DFT (PBEsol) run on Ba2UCu2Se5 (space group No. 12), I-on-Se substitution (site 3 of 3), 1 out of 15 finished: theoretical max. energy gap near E_F = 0.531 eV, theoretical occupied-unoccupied gap = 0.000 eV
hybrid DFT (HSE06) run on K2LiAlP2 (space group No. 72) finished: theoretical max. energy gap near E_F = 2.659 eV, theoretical occupied-unoccupied gap = 2.659 eV
hybrid DFT (HSE06) run on ZnSnSiO5 (space group Amm2), neutral Zn vacancy (2-fold site), 48-atom cell finished: theoretical max. energy gap near E_F = 1.623 eV, theoretical occupied-unoccupied gap = 0.000 eV, total spin moment m_s of the cell = 2 Bohr magnetons, largest local magnetic moment (spin contribution) = 0.293 Bohr magnetons
hybrid DFT (HSE06) run on Ga6AlSb7 (space group No. 1) finished: theoretical max. energy gap near E_F = 0.935 eV, theoretical occupied-unoccupied gap = 0.935 eV
r2SCANh run on SnPt2S2Se4 (space group No. 156) (remark: doubtful) finished: theoretical max. energy gap near E_F = 0.307 eV, theoretical occupied-unoccupied gap = 0.307 eV
HISS run on KPO2H2 (space group No. 15), Si-on-P substitution, 1 out of 4 finished: theoretical max. energy gap near E_F = 5.481 eV, theoretical occupied-unoccupied gap = 1.873 eV, total spin moment m_s of the cell = 1 Bohr magnetons, largest local magnetic moment (spin contribution) = 0.207 Bohr magnetons
HSE06+D3(BJ) run on TaTe2H (space group R3m), Br substituting for Te (site 2 of 2), 1 in 32 finished: theoretical max. energy gap near E_F = 1.657 eV, theoretical occupied-unoccupied gap = 0.000 eV
HISS run on ordered Mg0.5Hg0.5S (space group No. 1), Cd-on-Mg substitution (site 1 of 2), 1 out of 8 finished: theoretical max. energy gap near E_F = 2.416 eV, theoretical occupied-unoccupied gap = 2.416 eV